DFT results

CaTeO3 [Pca2_1] by r2SCAN+rVV10 -> exfoliation energy normalised by in-plane area 22.6 meV/Å², per-atom exfoliation energy 59 meV per atom, monolayer IP 5.97 eV
TmOI [P4/nmm] by r2SCAN+rVV10 (remark: 4f levels left out) -> exfoliation energy normalised by in-plane area 17.0 meV/Å², per-atom exfoliation energy 42 meV per atom, monolayer IP 6.45 eV, E_vac − E_CBM (monolayer) 2.63 eV
CuSr2Ba [Cmcm] by r2SCAN+rVV10 -> exfoliation energy normalised by in-plane area 46.8 meV/Å², per-atom exfoliation energy 278 meV per atom, monolayer DOS at EF 1.16 per eV per atom, work function W of the 2D sheet 2.72 eV, monolayer thickness between outermost atomic centers 4.61 Å
Bi(TeO3)I [P21/c] by r2SCAN+rVV10 -> exfoliation energy normalised by in-plane area 20.0 meV/Å², per-atom exfoliation energy 47 meV per atom, monolayer IP 6.54 eV
LaB [Cmcm] by r2SCAN+rVV10 -> exfoliation energy normalised by in-plane area 74.4 meV/Å², per-atom exfoliation energy 223 meV per atom, monolayer DOS at EF 0.68 per eV per atom, work function W of the 2D sheet 3.33 eV, net moment μ_net of the free-standing layer 0.27 μB per formula unit
ZrFeCl6 [C2/c] by r2SCAN+U+rVV10 -> exfoliation energy normalised by in-plane area 11.7 meV/Å², per-atom exfoliation energy 50 meV per atom, monolayer IP 7.18 eV, E_vac − E_CBM (monolayer) 4.42 eV
TiTaSe4 [P2/m] by r2SCAN+rVV10 -> exfoliation energy normalised by in-plane area 22.7 meV/Å², per-atom exfoliation energy 81 meV per atom, monolayer DOS at EF 0.37 per eV per atom, work function W of the 2D sheet 5.07 eV, monolayer thickness between outermost atomic centers 3.18 Å
C7H6AgNO2 [Pna21] by r2SCAN+rVV10 -> exfoliation energy normalised by in-plane area 11.8 meV/Å², per-atom exfoliation energy 10 meV per atom, monolayer IP 4.62 eV, E_vac − E_CBM (monolayer) 1.87 eV, monolayer thickness between outermost atomic centers 11.33 Å
Nb2TaIn2S6 [R32] by r2SCAN+rVV10 -> exfoliation energy normalised by in-plane area 26.7 meV/Å², per-atom exfoliation energy 71 meV per atom, monolayer DOS at EF 0.24 per eV per atom, work function W of the 2D sheet 4.23 eV, monolayer thickness between outermost atomic centers 7.11 Å
TiS2 [R-3m] by r2SCAN+rVV10 -> exfoliation energy normalised by in-plane area 18.2 meV/Å², per-atom exfoliation energy 61 meV per atom, E_exf (lower-energy stacking) 21.3 meV/Å², monolayer IP 6.08 eV
Pt3NiSe8 [R-3m] by r2SCAN+rVV10 -> exfoliation energy normalised by in-plane area 20.4 meV/Å², per-atom exfoliation energy 78 meV per atom, E_exf (lower-energy stacking) 23.3 meV/Å²
Au3As2F18 [P2_1/c] by r2SCAN+rVV10 -> exfoliation energy normalised by in-plane area 19.5 meV/Å², per-atom exfoliation energy 34 meV per atom, exfoliation energy without layer relaxation 24.6 meV/Å², monolayer IP 9.38 eV